DFT results

DFT-r2SCAN predicts that Cs2SiO2(OH)2 (P-1) has a volumetric mass density of 4.08 g/cc and a cohesive energy of 4.50 eV atom⁻¹.

DFT-r2SCAN gives GaNi₃Mn (#15) a volumetric mass density of 8.61 g/cc, a decomposition energy ΔE_d (compound minus competing phases) of 51 meV atom⁻¹, a cohesive energy of 4.28 eV atom⁻¹ and a density of states at the Fermi level of 0.53 per eV per atom.

DFT-r2SCAN predicts that Cu₂Sc (#139) has a volumetric mass density of 6.42 g/cc, a decomposition energy ΔE_d (compound minus competing phases) of -6 meV atom⁻¹, a cohesive energy of 4.18 eV atom⁻¹ and a density of states at the Fermi level of 0.36 per eV per atom.

DFT-r2SCAN predicts that Ca2H3Br (P-3m1) has a volumetric mass density of 3.01 g/cc, a decomposition energy ΔE_d (compound minus competing phases) of 14 meV atom⁻¹ and a cohesive energy of 3.17 eV atom⁻¹.

r2SCAN+U predicts that Li2Fe2Si3O10 (P1) has a volumetric mass density of 2.92 g/cc and a decomposition energy ΔE_d (compound minus competing phases) of 64 meV atom⁻¹.

r2SCAN+U predicts that Mo₃La₂O₁₂ (#15) has a volumetric mass density of 4.87 g/cc and a decomposition energy ΔE_d (compound minus competing phases) of -6 meV atom⁻¹. As measured, it has a density of 4.77 g/cm³ (given as specific gravity).

DFT-r2SCAN predicts that Ir₅FeMg₂B₂ (#127) has a volumetric mass density of 14.09 g/cc, a decomposition energy ΔE_d (compound minus competing phases) of -53 meV atom⁻¹, a cohesive energy of 6.09 eV atom⁻¹ and a density of states at the Fermi level of 0.27 per eV per atom.

DFT-r2SCAN predicts that Ta3NiB3 (Cmcm) has a volumetric mass density of 13.59 g/cc, a decomposition energy ΔE_d (compound minus competing phases) of 20 meV atom⁻¹, a cohesive energy of 7.50 eV atom⁻¹ and a density of states at the Fermi level of 0.47 per eV per atom.

DFT-r2SCAN predicts that Ti2Fe4Al3 (P-3m1) has a volumetric mass density of 5.87 g/cc, a decomposition energy ΔE_d (compound minus competing phases) of 22 meV atom⁻¹, a cohesive energy of 4.61 eV atom⁻¹ and a density of states at the Fermi level of 0.17 per eV per atom.

r2SCAN+U gives Ti₈SrBa₇O₂₄ (#107) a volumetric mass density of 5.87 g/cc and a decomposition energy ΔE_d (compound minus competing phases) of 3 meV atom⁻¹.

DFT-r2SCAN gives FeTi₁₀Sb₅ (#97) a volumetric mass density of 6.62 g/cc, a decomposition energy ΔE_d (compound minus competing phases) of -6 meV atom⁻¹, a cohesive energy of 4.54 eV atom⁻¹ and a density of states at the Fermi level of 0.74 per eV per atom.

DFT-r2SCAN predicts that BaBeSiO4 (Cm) has a volumetric mass density of 4.14 g/cc, a decomposition energy ΔE_d (compound minus competing phases) of 8 meV atom⁻¹ and a cohesive energy of 6.31 eV atom⁻¹.

DFT-r2SCAN gives In₈AgMg₂ (#123) a volumetric mass density of 6.65 g/cc, a decomposition energy ΔE_d (compound minus competing phases) of 37 meV atom⁻¹, a cohesive energy of 2.36 eV atom⁻¹ and a density of states at the Fermi level of 0.40 per eV per atom.

r2SCAN+rVV10 gives YP₅ (#11) a volumetric mass density of 3.34 g/cc, a decomposition energy ΔE_d (compound minus competing phases) of -34 meV atom⁻¹ and a cohesive energy of 4.34 eV atom⁻¹.

DFT-r2SCAN predicts that Zr4MoC4 (I4/m) has a volumetric mass density of 6.85 g/cc, a decomposition energy ΔE_d (compound minus competing phases) of 126 meV atom⁻¹, a cohesive energy of 7.30 eV atom⁻¹ and a density of states at the Fermi level of 0.40 per eV per atom.

DFT-r2SCAN predicts that Ni₃La₂P₄ (#115) has a volumetric mass density of 6.40 g/cc, a decomposition energy ΔE_d (compound minus competing phases) of 21 meV atom⁻¹, a cohesive energy of 5.02 eV atom⁻¹ and a density of states at the Fermi level of 0.39 per eV per atom.